DFT results

Crystal, Symmetry, System, Theory, Remark, Result
monoclinic rubidium dichromate, No. 15, n-type conduction, r2SCAN + spin-orbit coupling, "The electrons are so heavy that they may hop rather than move in bands, which the calculation assumes", Seebeck coefficient at 300 K and a carrier concentration of 1e+18 cm⁻³ -785 μV/K; Seebeck coefficient at 300 K and a carrier concentration of 1e+19 cm⁻³ -587 μV/K; Seebeck coefficient at 300 K and a carrier concentration of 1e+20 cm⁻³ -388 μV/K; Seebeck coefficient at 300 K and a carrier concentration of 1e+21 cm⁻³ -189 μV/K
monoclinic rubidium tetrachloroaurate, No. 15, n-type conduction, HSE06 + spin-orbit coupling, "The electrons are so heavy that they may hop rather than move in bands, which the calculation assumes", Seebeck coefficient at 600 K and a carrier concentration of 1e+18 cm⁻³ -798 μV/K; Seebeck coefficient at 600 K and a carrier concentration of 1e+19 cm⁻³ -599 μV/K; Seebeck coefficient at 600 K and a carrier concentration of 1e+20 cm⁻³ -400 μV/K; Seebeck coefficient at 600 K and a carrier concentration of 1e+21 cm⁻³ -197 μV/K